DFT results

Ta4Co3Se12 (P-1); r2SCAN+rVV10; calculated single-layer band gap: 0.30 eV; calculated monolayer minimum same-spin direct bandgap: 0.32 eV; calculated monolayer band gap with spin-orbit coupling: 0.31 eV